Simulation summary

At the LDA level, zincblende GaN with 33.3% Nd cation substitution (relaxed lattice parameters and positions (zero stress), one Ga32Nd16N48 SQS, no configurational averaging) (remark: not checked against measurements; sensitive to the k-mesh or electronic state) shows a relative energy with respect to the wurtzite phase of 50.6 meV per formula unit.

At the PBEsol level, zinc blende Al0.67Sc0.33N with B on 2.08% of the cation sites (stress-free, one quasi-random Al31Sc16BN48 cell) (remark: not checked against measurements) shows a relative energy with respect to the wurtzite phase of 103.2 meV per formula unit.

According to r²SCAN, ZB GaN:Mg,O (4.17% of cations replaced by Mg, 4.17% of anions by O) (relaxed lattice parameters and positions (zero stress), one Ga46Mg2N46O2 SQS, no configurational averaging) (remark: not checked against measurements) has a relative energy with respect to the wurtzite phase of 16.8 meV per formula unit.

According to r2SCAN+rVV10, layered hexagonal (held flat) AlN with Ca on 4.17% of the cation sites and Hf on 4.17% of the cation sites (stress-free, one quasi-random Al44Ca2Hf2N48 cell) (remark: not checked against measurements) has a relative energy with respect to the wurtzite phase of 197.4 meV per formula unit.

According to HSE06 on r2SCAN+rVV10 geometries, layered hexagonal Zn0.67Mg0.33O with Sn donors on 2.08% of the cation sublattice and compensating metal-site vacancies on 2.08% of it, flat layers imposed (relaxed lattice parameters and positions (zero stress), one Zn30Mg16SnO48 SQS, no configurational averaging) (remark: not checked against measurements) has a relative energy with respect to the wurtzite phase of 33.7 meV per formula unit.

According to LDA, AlN:Zn,Ta (8.33 and 4.17 cat%, respectively), layered hexagonal structure with the layers fixed flat (relaxed lattice parameters and positions (zero stress), one Al42Zn4Ta2N48 SQS, no configurational averaging) (remark: not checked against measurements) has a relative energy with respect to the wurtzite phase of 175.5 meV per formula unit.

At the r²SCAN level, layered hexagonal (held flat) GaN with Zn on 16.7% of the cation sites and Si on 16.7% of the cation sites (stress-free, one quasi-random Ga32Zn8Si8N48 cell) (remark: not checked against measurements) shows a relative energy with respect to the wurtzite phase of 489.8 meV per formula unit.

At the r²SCAN level, rock salt Al0.75Sc0.25N with Si on 18.8% of the cation sites and compensating vacancies on 6.25% of the cation sites (stress-free, one quasi-random Al24Sc12Si9N48 cell) (remark: the same calculation in r2SCAN+rVV10 missed its lab check) shows a relative energy with respect to the wurtzite phase of 250.6 meV per formula unit.

At the PBEsol level, zincblende Al0.75Sc0.25N with 4.17% Y cation substitution (relaxed lattice parameters and positions (zero stress), one Al34Sc12Y2N48 SQS, no configurational averaging) (remark: not checked against measurements) shows a relative energy with respect to the wurtzite phase of 107.2 meV per formula unit.

According to r2SCAN+rVV10, rs-Al0.75Sc0.25N with 8.33 cation% Ga (relaxed lattice parameters and positions (zero stress), one Al32Sc12Ga4N48 SQS, no configurational averaging) (remark: this method missed its lab check) has a relative energy with respect to the wurtzite phase of 201.5 meV per formula unit.

According to LDA, Ca/Hf co-doped rocksalt Al0.67Sc0.33N with 2.08% Ca and 2.08% Hf on the cation sites (relaxed lattice parameters and positions (zero stress), one Al30Sc16HfCaN48 SQS, no configurational averaging) (remark: the same calculation in r2SCAN+rVV10 missed its lab check) has a relative energy with respect to the wurtzite phase of 12.1 meV per formula unit.

At the HSE06 on r2SCAN+rVV10 geometries level, GaN:Er (50 cat%), layered hexagonal structure with the layers fixed flat (relaxed lattice parameters and positions (zero stress), one Ga24Er24N48 SQS, no configurational averaging) (remark: not checked against measurements) shows a relative energy with respect to the wurtzite phase of 149.2 meV per formula unit.